{"formula": "trigonal AgAl5 intermetallic", "sg": "P3m1", "case": "Ge_Al center (site 6 of 10), 1 in every 40 substituted", "xc": "DFT (r2SCAN)", "remark": "doubtful: the cell, or its vacuum, may be too small for this result", "mean distance from the doped site to its 12 nearest neighbours [Å]": 2.849}
{"formula": "Ca3Au4Sn", "sg": "R-3m", "xc": "r²SCAN-L", "density of states within about 0.4 eV of the Fermi level [states/eV per atom]": 0.395}
{"formula": "monoclinic Ru4Bi7Pb intermetallic", "sg": "Cm", "xc": "hybrid DFT (HSE06)", "calculated band gap [eV]": 0.00}
{"formula": "Pb3SnS2Se2", "sg": "P4/mmm", "case": "(110) surface, 6.0 Å film", "xc": "DFT (LDA)", "ionization energy [eV]": 4.62}